We ran revPBE on the (100) surface of TaNiAl2 in I-4m2 (5.6 Å film) and found that its density of states N(E) averaged over approximately EF ± 0.2 eV is 0.697 states/eV per atom.
When Fe₂CoNi in #51 is calculated with DFT (PBEsol), the a-axis length is 4.958 Å, the unit-cell edge length b is 3.487 Å, the lattice constant c is 9.932 Å, the volumetric mass density is 8.872 g/cc, the average nearest-neighbor distance is 2.466 Å and the mean nearest-neighbour (NN) distance of nickel for a coordination number of 12 is 2.476 Å.
We ran PBE+D3(BJ) on Ge_P in antimony phosphate (SbPO₄) in #11 (1/4 substitution) (remark: doubtful) and found that its total magnetic moment per cell is 0.333 μ_B and its max. atomic spin moment ms is 0.059 μ_B.
When CoZn in P-6m2 is calculated with DFT (PBEsol), the magnetization M is 0.62 μB per atom.
When Ti substituting for Hf in HfSnS4 in P-3m1 (1 in 4) is calculated with B3LYP, the theoretical largest energy gap near the Fermi level is 2.000 eV and the theoretical energy separation between the highest filled and lowest empty states is 2.000 eV.
We ran DFT (PBEsol) on Si₂CGe (112̄0) in #156 (6.8-Å-thick slab) and found that its electron affinity χ is 4.40 eV.
As measured, TiC (Fm-3m) has a mean surface energy of 1.19 J/m² (polycrystal). We ran DFT (PBE) on rock-salt titanium carbide (1 1 0) in #225 (15.3-Å-thick slab) and found that its surface energy σ is 3.60 J/m².
When BaHfSbBi (112̄0) in #160 (8.8-Å-thick slab) is calculated with PET-OMat-S (machine-learned potential), the surface energy σ is 0.50 J/m².
We ran DFT (PBEsol) on Pb_Ag in silver bifluoride (AgHF₂) in #166 (1/8 substitution) and found that its ΔE_sub is -1.13 eV.
When ordered GeSe₁.₅S₀.₅ in #5 is calculated with DFT (PBE), the mh* (harmonic average over directions) is 0.447 m_e.
We ran optB86b-vdW on the (10-10) surface of alpha-Ta2C in P-3m1 (5.4 Å film) (remark: doubtful: it includes the strain energy of another functional's geometry) and found that its surface energy σ is 3.87 J/m².
When trigonal lithium hexafluorozirconate (101̄0) (17.2-Å-thick slab) is calculated with DFT-LDA (remark: doubtful: it includes the strain energy of another functional's geometry), the surface energy σ is 0.54 J/m².